## α-Al2O3 (R-3c), Zn on Al's site next to Zr on Al's site, in its lowest form at each charge
r2SCAN results
remark: not checked against measurements
Ω$_{rel}$ for q = -1 with E$_F$ at the valence-band maximum: 17.9 Å³
relaxation volume in charge state -1 with the Fermi level at the conduction band minimum: 10.0 Å³

## 4H-SiC, Al-F pair ($\mathrm{Al_{Si}}$–$\mathrm{F_{C}}$), most stable geometry for each charge state
r2SCAN results
remark: not checked against measurements
Ω$_{rel}$ for q = +2 with E$_F$ at the valence-band maximum: 6.7 Å³
relaxation volume in charge state +2 with the Fermi level at the conduction band minimum: 7.4 Å³
change in formation energy per unit tensile biaxial strain in the (001) plane for charge state +2 with the Fermi level at the valence band maximum: -218 meV/%
minimum ∂E$_{form}$/∂ε over orientations, uniaxial tension along [100] with lateral relaxation, charge state +2, Fermi level at E$_v$: -114 meV/%
maximum strain derivative of the defect formation energy over orientations, uniaxial tension along [100], charge state +2, Fermi level at the VBM: -62 meV/%